First-principles data

ZrTiN (Cmmm), neutral N vacancy (next to 4 Ti and 2 Zr), 24-atom cell, μ$_{i}$ = μ$_{i}$(pure element)
functional: PET-MAD-S 1.6 (machine-learned potential)
defect formation enthalpy ΔH$_{f}$: 4.68 eV

wurtzite BAs, neutral As vacancy, B-rich case, periodic cell with 36 atoms
functional: MACE-MPA-0+D3(BJ) (machine-learned potential)
defect formation enthalpy ΔH$_{f}$: 3.98 eV

(001)-oriented rocksalt CsCl surface (Fm$\bar{3}$m), d$_{slab}$ = 13.8 Å
functional: r²SCAN+D3(BJ)
CBM depth below vacuum: 0.65 eV

Hf$_{5}$CPN$_{3}$ (Cm)
functional: PBE
near-Fermi-level density of states (DOS, window half-width ≈ 0.4 eV): 0.308 states/eV per atom
enthalpy of mixing ΔH$_{mix}$ from the I4/m end members Hf$_{5}$CN$_{4}$ and Hf$_{5}$CP$_{4}$: 169.6 meV/atom

In$_{4}$Ga$_{2}$Se$_{3}$S$_{3}$, ultrathin sheet
functional: SCAN
remark: doubtful: it includes the strain energy of another functional's geometry
alloy formation energy referenced to the corresponding In$_{2}$GaSe$_{3}$ and In$_{2}$GaS$_{3}$ sheets: 5.907 meV/atom

(10$\bar{1}$0)-oriented InScO$_{3}$ surface (P6$_{3}$/mmc), d$_{slab}$ = 6.0 Å
functional: LDA
CBM depth below vacuum: 5.11 eV

GaAlN2 (Pmc21), neutral Al vacancy, 32-atom cell, from the pure elements
functional: PBE
remark: doubtful: it includes the strain energy of another functional's geometry
defect formation enthalpy ΔH$_{f}$: 9.10 eV

(101)-oriented KFe$_{2}$As$_{2}$ surface (I4/mmm), d$_{slab}$ = 7.1 Å
functional: PBEsol
near-Fermi-level density of states (DOS, window half-width ≈ 0.2 eV): 0.775 states/eV per atom
spin polarisation near the Fermi level: -54.77 %
largest local spin magnetic moment μ$_{spin}$: 2.126 μ_B